Compound & Symmetry & Theory & Volume per atom [A^3/atom] \\
\hline
Mg$_{4}$La$_{3}$Ag$_{4}$ & Immm & DFT (PBEsol) & 24 \\